Ti substituting for Si at the coincidence interface of C54 TiSi2(001) with Si-terminated 3C-SiC(111), one antisite atom per 0.59 nm², matched at 3:7 surface cells, rotated by 10.7°, SiC strained by 1.6% and 1%, with a the shortest axis and c the longest by r2SCAN (remark: not checked against measurements; an idealized interface, with no sites tried inside the SiC; includes a transfer of charge that parted faces wouldn't have) → free-surface segregation energy from a substitutional site in bulk TiSi2 (negative if bound) (antisite atom on the SiC fracture surface) -0.56 eV